First-principles data

Task: estimate the r2SCAN meta-GGA result for LaCdSbO (P4/nmm).
Answer: ΔHf -1.9 eV atom⁻¹

Q: What does a calculation of the electrons' pair interaction (RPA screening on LDA's bands) give for Hf2CS MAX phase?
A: The Coulomb parameter μ is 0.10.

Task: estimate the r2SCAN+rVV10 result for Ti3Mn (Immm).
Answer: ΔHf -0.1 eV atom⁻¹

Task: estimate the PBEsol, with HSE06's band energies result for wurtzite aluminium nitride.
Answer: μW for holes 120 cm²/Vs and μp in the basal plane of a uniaxial (tetragonal, trigonal or hexagonal) crystal 28 cm²/Vs

Q: What does r2SCAN meta-GGA give for huntite (CaMg3(CO3)4)?
A: The shear modulus of elasticity is 47 GPa and the E is 124 GPa.

Task: estimate the G₀W₀@r2SCAN, with spin-orbit coupling where it matters, averaged at 300 K, over all directions result for In2S3 (R-3c) (start: r²SCAN, carriers: holes).
Answer: average hole effective mass (G0W0) 0.90 mₑ

Q: What does HSE06 hybrid DFT give for Zn2Ga2O5 (R3m)?
A: The calculated minimum direct band gap is 3.00 eV and the calculated band gap with SOC is 2.99 eV.

Task: estimate the r2SCAN meta-GGA result for a TlAg(SeO4)2(112) slab (C2/m).
Answer: surface formation energy 0.3 J m-2

Q: What does linear response in r2SCAN give for SmAuGa (Pnma)?
A: The λep is 0.547.

Task: estimate the r2SCAN meta-GGA result for AgCd2AlSe4 (Pmn21).
Answer: incompressibility 54 GPa

Q: What does r2SCAN meta-GGA give for double perovskite Ca2InOsO6?
A: The shear modulus of elasticity is 75 GPa and the E is 196 GPa.

In the lab, Y3Al5O12 (Ia-3d) shows an electronic permittivity of 3.5 (garnet).
Task: estimate the r2SCAN meta-GGA result for YAG (Y3Al5O12) (Ia-3d).
Answer: ε_inf 3.40, wavenumber of the lowest optical phonon at the Γ point 120 cm^-1, maximum phonon frequency ω_max at Γ (with NAC) 867 cm^-1 and mean wavenumber of the polar vibrational modes 261 cm^-1